{"formula": "NiTh5Se4", "sg": "I4/m, #87", "xc": "r2SCAN+rVV10", "density of states at the Fermi level [per eV per atom]": 0.65}
{"formula": "NbSn5", "sg": "Pmma, #51", "xc": "r2SCAN", "density of states at the Fermi level [per eV per atom]": 0.45}
{"formula": "MgRh2Sb", "sg": "I4/mmm, #139", "xc": "r2SCAN", "density of states at the Fermi level [per eV per atom]": 0.34}
{"formula": "Ba3CaIr2O9", "sg": "P-3m1, #164", "xc": "r2SCAN", "density of states at the Fermi level [per eV per atom]": 0.16}
{"formula": "CaRuRhC2", "sg": "I-4m2, #119", "xc": "r2SCAN", "density of states at the Fermi level [per eV per atom]": 0.34}
{"formula": "Zr3Rh2Ir", "sg": "Cmmm, #65", "xc": "r2SCAN", "density of states at the Fermi level [per eV per atom]": 0.89}
{"formula": "MnFe2SnN", "sg": "P4/mmm, #123", "xc": "r2SCAN", "density of states at the Fermi level [per eV per atom]": 0.42}
{"formula": "Ca3PtIn3Si2", "sg": "P-62m", "xc": "r2SCAN", "density of states at the Fermi level [per eV per atom]": 0.26}